| Crystal | Space group | System | Functional | Closest palladium–arsenic distance, charge state -2 [Å] | Displacement of Pd from the lattice site in charge state -2 [Å] |
|---|---|---|---|---|---|
| CuAu-ordered GaAlAs2 | P-4m2 | Pd on Ga's site, an ordered alloy | DFT-HSE06 | 2.44 | 0.04 |